Calculated properties

## rhombohedral Na4LiPa3S8 (space group #166)
r2SCAN meta-GGA results
density of states at the Fermi level: 0.39 per eV per atom

## cubic CoRuGaGe (space group #216)
r2SCAN meta-GGA results
density of states at the Fermi level: 0.30 per eV per atom

## orthorhombic Sr2AgO3 (space group #71)
r2SCAN meta-GGA results
density of states at the Fermi level: 0.10 per eV per atom

## monoclinic Cr3PdP4 (space group #6)
r2SCAN meta-GGA results
density of states at the Fermi level: 0.57 per eV per atom

## tetragonal Ba4Ag (space group #87)
r2SCAN meta-GGA results
density of states at the Fermi level: 0.88 per eV per atom

## tetragonal ZrPt2Ag (space group #139)
r2SCAN meta-GGA results
density of states at the Fermi level: 0.36 per eV per atom

## SmRh3Si2 (space group P6/mmm)
r2SCAN meta-GGA results
density of states at the Fermi level: 0.24 per eV per atom

## rhombohedral Y3ZrCo8 (space group #160)
r2SCAN meta-GGA results
density of states at the Fermi level: 0.95 per eV per atom